Computed values

compound, space group, functional, remark, result
SrSb3, C2/m, r2SCAN, -, mean first-shell distance at the Sb site 2.830 Å
Al2TiSi2, No. 164, PBEsol, -, frequency of the lowest Γ-point optical mode (negative values denote imaginary frequencies) 160.3 cm^-1
Pb2MgSnTe4, R-3m, PBE0, -, V/N 31.9 Å³ per atom
CsNaMg2P2, P4mm, PET-MAD-S 1.6+D3(BJ) (machine-learned potential), -, V/N 26.2 Å³ per atom
BaAgSb, P-6m2, PBEsol, -, electronic DOS in a window of about ±0.2 eV centered on the Fermi energy 0.219 states/eV per atom; ⟨vF⟩ 2.082 10⁵ m/s; Voigt–Reuss–Hill shear modulus 26.97 GPa; Young's modulus E in the Hill approximation 67.69 GPa; elastic constant C11 104.4 GPa; elastic constant C12 41.65 GPa
ZnAgLiSiSe4, No. 82, HISS+SOC, -, elastic Debye temperature θD 244.8 K
Al3CuSc2, No. 187, MACE-MPA-0 (machine-learned potential), -, V/N 17.8 Å³ per atom
ordered CdBr0.75Cl1.25, No. 6, rev-vdW-DF2, doubtful: it includes the strain energy of another functional's geometry, formation energy per atom -1.17 eV atom⁻¹